First-principles data

r2SCAN run on ZnK₄O₃(101) surface (P-1) finished: E_surf = 0.40 J/m^2
r2SCAN run on FeBa₃Si₂O₈(11-1) surface (C2/m) finished: E_surf = 0.80 J/m^2